With r²SCAN, we obtain for Mg2MnWO6 (P21/c) (spins alternating (001) planes) a max. atomic spin moment ms of 4.421 μB and an E − EFM (FM-initialized reference) of -6.59 meV per Mn atom.
With MACE-MPA-0 (machine-learned potential), we obtain for RePd6Au2 (C2/m) a formation energy from the elements of 0.07 eV per atom.